With HSE06, we obtain for Hg5CrNi2O8 [P4/mmm] a magnetic moment of 0.41 μB/atom.

Calculations on orthorhombic Cs2Ag2HfS4 [C222] with PET-MAD-S 1.6 (machine-learned potential) yield a bulk modulus of 25 GPa.